First-principles data

| Formula | Symmetry | Theory | Linear specific heat coefficient [mJ/(mol K²)] |
|---|---|---|---|
| cubic NbOs3 | Pm-3m, #221 | PBEsol with the coupling to phonons | 17.97 |
| tetragonal La2Te | I4/mmm, #139 | PBEsol with the coupling to phonons | 10.71 |
| tetragonal LiPtH2 | P4/mmm, #123 | PBEsol with the coupling to phonons | 1.98 |
| orthorhombic ZrTi2O | Cmmm, #65 | PBEsol with the coupling to phonons | 8.04 |
| hexagonal Tc6RuRh | P-6m2, #187 | PBEsol with the coupling to phonons | 28.89 |
| hexagonal LiTaB4 | P6/mmm, #191 | PBEsol with the coupling to phonons | 2.01 |
| hexagonal AgAu | P-6m2, #187 | PBEsol with the coupling to phonons | 1.66 |
| LaCu2 | P6/mmm | PBEsol with the coupling to phonons | 5.81 |